First-principles data

Compound & Symmetry & System & Theory & Remark & Result \\
\hline
trigonal HfSn$_3$SSe$_7$ & P3m1 & neutral vacant Se site (site 4 of 7), 36 atoms per supercell & r2SCANh & - & theoretical widest DOS gap near the Fermi level E$_F$ 1.138 eV; theoretical energy of the lowest unoccupied state relative to the highest occupied state 1.138 eV \\
Y2AuCuSi2 & P-6m2 & neutral Au vacancy, 24-atom cell, from the pure elements & HSE & doubtful: it includes the strain energy of another functional's geometry & E$_f$ 1.77 eV \\
Cs2La2SSe3 & P3m1 & As substituting for Se (site 3 of 3), 1 in 12 & r²SCAN & - & lattice parameter a 4.438 Å; lattice parameter c 16.67 Å; average of the 3 shortest interatomic distances from the doping site 3.071 Å; atomic volume change ΔΩ/Ω$_0$ 0.230 % \\
Mg3Au & P31m & Ni substituting for Au, 1 in 18 & HSE & - & DOS within ~0.4 eV of E$_F$ 0.252 states/eV per atom \\
trigonal Y$_3$Sb$_2$Te & P$\bar{3}$m1 & - & PET-OMat-S (machine-learned potential) & - & volume 29.8 Å³ per atom \\
tetragonal RbAuS$_2$ & P4/mbm & - & LDA & - & Hill-averaged shear modulus G$_H$ 17.10 GPa; E$_{Hill}$ 44.26 GPa; elastic tensor component C$_{11}$ 49.95 GPa; elastic tensor component C$_{12}$ 20.21 GPa; elastic tensor component C$_{13}$ 20.80 GPa; elastic tensor component C$_{33}$ 120.9 GPa \\
trigonal Al$_6$N$_5$P & P31m & neutral vacant N site (site 2 of 2), supercell size: 36 atoms, reference: pure elements & GGA-PBEsol & - & E$_f$ 5.06 eV \\
(110)-oriented tetragonal CoPdNi$_2$ surface & P4/mmm & film 7.3 angstroms in thickness & r²SCAN & - & net magnetic moment μ 0.98 Bohr magnetons per atom \\